Calculated properties

Within PET-MAD-S 1.6 (machine-learned potential), ScZrN in P-6m2 is found to have a bulk modulus B_0 of 122 GPa.

Within HSE06, MgCd2SnO4 in Imm2 (at 5 GPa) is found to have a N(E) within ~0.2 eV of E_F of 0.022 states/eV per atom.